Calculated properties

## Sr₂CuGaO₃S [P4/nmm, tetragonal]
r2SCAN+rVV10 results
bulk modulus: 108 GPa

## Rb₂CrO₃ [C2/c, monoclinic]
r2SCAN+U results
remark: the magnetic order is undecided
net moment: 0.33 μB/atom

## LaHCl₂ [P6₃/mmc, hexagonal]
DD-r2SCANH with spin-orbit coupling results
computed band gap: 6.93 eV

## Mg₂Al₂S₅ [P-3m1, trigonal]
DFT (r2SCAN) results
density: 2.39 g/cm³
energy above competing phases: 22 meV/atom
cohesive energy: 4.26 eV/atom

## CdSbP [R3m, rhombohedral]
rev-vdW-DF2 results
density: 6.24 g/cm³
energy above competing phases: 200 meV/atom
states at Fermi level: 0.42 per eV per atom

## Ra₅MoN₅ [C2/m, monoclinic]
r2SCAN+rVV10 results
net moment: 0.00 μB/atom

## Sr₃Ga₂O₆ [R-3m, rhombohedral]
DFT (r2SCAN) results
net moment: 0.00 μB/atom

## LuTa₃O₉ (10-2) [P2₁/m, monoclinic]
r2SCAN+rVV10 results
ionization energy: 7.22 eV

## AgMg₂GaSe₄ [I-42m, tetragonal]
r2SCAN+rVV10 results
shear modulus: 17 GPa
Young's modulus: 46 GPa

## Zr6CoGa2 [P-62m]
DFT (r2SCAN) results
volume: 19.8 Å³/atom

## NiPdSi₂ [Pmc2₁, orthorhombic]
DFT (r2SCAN) results
product of λ and the phonons' mean square energy: 195 meV²
logarithmic mean energy of the phonons that couple in r2SCAN: 19.6 meV

## GaAl₂Te₃ [C2/m, monoclinic]
fully quasi-harmonic phonons in HSE06+D3 (with r2SCAN's k-mesh correction) results
mean linear thermal expansion at 300 K in the full quasi-harmonic approximation by HSE06: 9.7 10⁻⁶/K

## Sr₃FeWO₇ [I4mm, tetragonal]
r2SCAN+U results
net moment: 0.00 μB/atom

## C15 HfFe₂
DFT-PBEsol results
mean spin polarisation of a current that phonons alone scatter: 11 %
largest spin polarisation along any direction of a current that phonons alone scatter: 11 %
size of the mean spin polarisation of a current that phonons alone scatter: 11 %
phonon-limited resistivity at 300 K along the best direction: 19.90 μΩ cm

## Hf₄NiIr [I422, tetragonal]
DFT (r2SCAN) results
largest atomic moment: 0.07 μB
magnetisation: 0.04 T
size of the spin polarisation at Fermi level: 4 %

## CaIr₂P₂ [P3₂21, trigonal]
r2SCAN+rVV10 results
lattice thermal conductivity in its best direction at 300 K by the Boltzmann equation in r2SCAN: 6.75 W/(m K)

## CdAl4As4Se [R3m]
G0W0 with spin-orbit coupling results
computed band gap: 2.52 eV

## Mn₂Pd₅Zn [Cmmm, orthorhombic]
DFT (r2SCAN) results
net moment: 1.14 μB/atom

## GeSi2O6 [C2/c]
a photodiode's simulation (drift-diffusion, with HSE06's gap and AMSET on r2SCAN's bands) results
remark: for evenly absorbed light, since the calculation absorbs none
photodiode bandwidth: 0.64 GHz
saturation current density: 80.2 A/cm²

## Hf₂InN [P6₃/mmc, hexagonal]
hybrid DFT (HSE06) results
computed band gap: 0.00 eV

## wurtzite-derived Mg₂PN₃
r2SCAN+rVV10 results
largest acousto-optic figure of merit for longitudinal sound: 0.66 10⁻¹⁵ s³/kg
largest Brillouin figure n⁷p²/ρv: 10.0 10⁻⁹ m² s/kg
change of the mean refractive index with pressure: -1.52 10⁻³ per GPa
largest stress-optic coefficient: 3.56 per TPa

## Cr2Te3 [P-31c], (0001) surface
DFT (r2SCAN) results
surface energy: 0.43 J/m2

## Ca₁₂MgZn₅ [Immm, orthorhombic]
DFT (r2SCAN) results
energy of formation: -0.14 eV/atom

## zinc-blende ZnS [F-43m], temperature: 300
Boltzmann equation in PBEsol results
mean lattice thermal conductivity at 300 K by the Boltzmann equation in PBEsol: 40.90 W/(m K)
lattice thermal conductivity in its worst direction at 300 K by the Boltzmann equation in PBEsol: 40.90 W/(m K)
ratio of the best direction's lattice thermal conductivity to the worst's at 300 K by the Boltzmann equation in PBEsol: 1.00
mean width of the phonons, as a share of their frequency, at 300 K by the Boltzmann equation in PBEsol: 1.53 %
share of the lattice thermal conductivity that is tunnelling between modes at 300 K by the Boltzmann equation in PBEsol: 1.16 %
measured: thermal conductivity 27 W/(m K) (m-ZnS grade)

## ZrTi2Sb [Cmcm]
DFT (r2SCAN) results
energy of formation: -0.58 eV/atom

## RbNaTa2O6 [Amm2]
a fit to the RPA's screening (on r2SCAN's bands) results
inverse range of the screening: 1.37 Å⁻¹

## EuCo₉Si₂ [I4₁/amd, tetragonal]
DFT (r2SCAN) results
bulk modulus: 143 GPa

## stannite Cu2ZnSiTe4 [I-42m]
DFT (r2SCAN) results
electronic permittivity by r2SCAN: 11.11

## CdAlSbTe [R3m]
DFT (r2SCAN) results
energy of formation: -0.40 eV/atom

## Mg₃Se₂S [Cc, monoclinic]
DFT (r2SCAN) results
lattice thermal conductivity in its best direction at 300 K by the Boltzmann equation in r2SCAN: 14.11 W/(m K)

## La₂Pt₄ZnSi₃ [P-4m2, tetragonal]
DFT (r2SCAN) results
volume: 18.5 Å³/atom

## ZrTi3N4 [Cmmm], (201) surface
DFT (r2SCAN) results
work function: 2.51 eV